Simulation summary

| Formula | Space group | Theory | Density [g/cm³] | E_coh per atom [eV atom⁻¹] | D(EF) [per eV per atom] |
|---|---|---|---|---|---|
| CaPtAl | Pnma | r2SCAN meta-GGA | 7.29 | 4.82 | 0.421 |